Calculations on a (100)-oriented surface of orthorhombic ScAlTa2O8 (No. 65) (9.7 Å film) with HSE06 yield an ionization potential of 7.07 eV.